Computed values

At the transition-state theory on r2SCAN+rVV10 level, the reaction O-GeF3* + H2O → O-GeF2(OH)* + HF (co-reactant's ligand exchange; following O-H* + GeF4 → O-GeF3* + HF; the grafted Ge is bonded to one O of the surface) on (101) face of α-cristobalite (SiO2) bearing 4.9 single silanols (≡Si–OH) per square nanometre (slab area 1.63 nm² per cell) (remark: this method missed its lab check on barriers; a higher saddle may lie on the way; the products lie above the transition state) shows a log10 of the rate of crossing the barrier in s⁻¹ (from the gas at 1 Torr, per free site, 300 °C) of 4.7, a log10 of the rate of crossing the barrier in s⁻¹ (from the gas at 1 Torr, per free site, 400 °C) of 4.0, a log10 of the rate constant of crossing the barrier in s⁻¹ (from the adsorbed state, 100 °C) of 8.3, a log10 of the rate constant of crossing the barrier in s⁻¹ (from the adsorbed state, 200 °C) of 9.1, a log10 of the rate constant of crossing the barrier in s⁻¹ (from the adsorbed state, 300 °C) of 9.5 and a log10 of the rate constant of crossing the barrier in s⁻¹ (from the adsorbed state, 400 °C) of 9.8.
According to hybrid DFT (HSE06), Nb on Hf's site next to Zr on Hf's site in monoclinic HfO2 (P21/c) (charge 0, spin 1/2, about C1 symmetry, nucleus: O with 1 Nb at 2.04 Å, 1 Zr at 2.04 Å and 1 Hf at 2.14 Å, 2.04 Å from the atom with the most spin) has an isotropic ¹⁷O hyperfine coupling a of 3.08 MHz, an axial ¹⁷O hyperfine coupling b (A∥ = a + 2b) of -3.83 MHz, a net spin on the atom (in its Voronoi cell) of 0.033 electrons and a net p spin on the atom (in its PAW sphere) of 0.005 electrons.